We ran r2SCAN on O vacancy in amorphous Sn–Zn–O with a cation ratio Sn:Zn of 1:1 (mean over sites) (remark: a learned potential made the glass; probably too shallow; leaves out levels buried in the valence band, so may be too shallow; some of its traps are shallow in r2SCAN, and may ionise in a larger cell) and found that its Ed − EC (filled KS defect level), q = 0 is -0.69 eV.
We ran DD-PBE0 on an O vacancy holding one H in amorphous In-Ge oxide (In:Ge = 5:1) (mean over sites) (remark: a learned potential made the glass; not checked against measurements; leaves out levels buried in the valence band, so may be too shallow; some of its traps are shallow in r2SCAN, and may ionise in a larger cell) and found that its Ed − EC (filled KS defect level), q = -1 is -1.36 eV.